First-principles data

According to r2SCAN with HSE06 band edges, a C-for-Y substitution in rhombohedral YOF in R-3m, no. 166 (growth conditions chosen to minimise the dopant's formation energy, chemical potentials of 0 eV (C) and -6.25 eV (Y) referenced to the elements) (remark: an unsure finite-size correction; not checked against measurements) has an E_f(q = -4, EF = E_VBM) of 24.21 eV and an E_f(q = -5, EF = E_VBM) of 30.48 eV.